Computed values

DFT-HSE06 predicts that CrRh3O6 (R3) has a mean atomic volume of 10.2 A^3/atom. DFT-r2SCAN gives RuAl2Sn4 (No. 139) a mean atomic volume of 22.3 A^3/atom. DFT-r2SCAN predicts that Ti3NbFe8Sn4 (No. 221) has a mean atomic volume of 14.6 A^3/atom. r2SCAN+rVV10 predicts that AgGa4P3Se2 (No. 5) has a mean atomic volume of 21.7 A^3/atom.